compound; symmetry; system; theory; calculated E_LUMO − E_HOMO [eV]
Ga2In2Se3Te; P3m1; Bi_Te, substitution level 1/4; PBEsol+D3(BJ); 0.000
Sc3InN4; Pm-3m; neutral In vacancy, 32-atom cell; B3LYP+D3(BJ)-ATM; 0.000